When orthorhombic Nb3WO8 (space group Cmmm, #65) (at 9 GPa) is calculated with PBEsol, the volume is 11.1 Å³ per atom. We ran PBEsol on orthorhombic IrRh2NiAl4 (space group Pmm2, #25) and found that its density is 9.063 g/cm³, its mean distance to the nearest neighbour is 2.537 Å, its lattice constant a is 2.942 Å, its lattice constant b is 4.195 Å, its lattice constant c is 8.381 Å and its mean distance from the Rh site to its 8 nearest neighbours is 2.570 Å. We ran r2SCAN on monoclinic Ni3Cu3Sn2 (space group Pm, #6) and found that its mean distance from the Cu site to its first shell of neighbours is 2.752 Å. When SnGeS2 (space group Pmc21) is calculated with PBE+rVV10L, the electron effective mass is 0.32 electron masses. We ran r2SCAN on tetragonal Zn6Cu2CO (space group P4/mmm, #123) and found that its theoretical band gap is 0.00 eV. We ran r2SCAN on CdZnO2 (space group Cm) (started as Cm (form 2)) and found that its energy relative to the Cm (form 1) structure is -6.23 meV/atom. We ran HSEsol on Ba2InPO6 (space group P4/mmm) (on the lattice of Ba2InVO6) and found that its theoretical band gap is 1.39 eV. When NASICON-type CaTi4P6O24 (+2.25% uniaxial strain along [0001], other dimensions held) is calculated with PET-OMAD-S (machine-learned potential), the energy relative to the unstrained cell is 2.989 meV/atom and the uniaxial stress, positive in tension is 3.245 GPa. We ran LDA on monoclinic ordered SnS0.375Se0.375Te0.25 (space group Pm, #6) and found that its hole mass (harmonic mean over directions) is 0.311 m_e. We ran LDA on cubic Zn4WO7 (space group F-43m, #216) and found that its volume is 12.4 Å³ per atom. When AlSc3O6 (space group R3) (-3% uniaxial strain along [0001]) is calculated with PBE, the hole mass (harmonic mean over directions) is 1.174 m_e, the energy relative to the unstrained cell is 6.847 meV/atom and the uniaxial stress, positive in tension is -6.383 GPa. When LaAlO3 (space group I4/mcm) (+3% uniaxial strain along [001]) is calculated with PBE, the lattice constant a is 5.343 Å, the lattice constant c is 7.902 Å, the density is 6.299 g/cm³, the mean distance to the nearest neighbour is 2.050 Å, the shortest distance from Al to its first shell of neighbours is 1.909 Å and the longest distance from Al to its first shell of neighbours is 1.975 Å. In the lab, unstrained LaAlO3 (rhombohedral perovskite, R-3c) shows a density of 6.51 g/cm³.